Computed values

## InB₃N₄ (Amm2)
HSE06 hybrid DFT results
calculated band-gap energy: 1.8 eV

## Bi₃In₃ZrTe₈ (R3̄m)
r2SCAN meta-GGA results
calculated band-gap energy: 0.2 eV

## BaIrRhP₂ (I4̄m2)
rMGGAC results
DOS within ~0.2 eV of EF: 0.477 states/eV per atom

## LaYPt₄Ni₆ (Immm), alternating spin-up and spin-down (010) planes
r2SCAN meta-GGA results
remark: doubtful
volume: 16 Å3/atom